r²SCAN run on Y3S4 (Cmmm) finished: mean Bader charge (Y) = 1.93 e, mean Bader charge (S) = -1.44 e
r²SCAN run on Ca4PtAg3 (Pm) finished: mean Bader charge (Ca) = 1.36 e, mean Bader charge (Pt) = -1.90 e, mean Bader charge (Ag) = -1.18 e
r²SCAN run on Ba3Ir2O7 (I4/mmm) finished: mean Bader charge (Ba) = 1.57 e, mean Bader charge (Ir) = 1.76 e, mean Bader charge (O) = -1.17 e
r²SCAN run on Y3Ga3Al2 (Cmcm) finished: mean Bader charge (Y) = 1.49 e, mean Bader charge (Ga) = -1.79 e, mean Bader charge (Al) = 0.46 e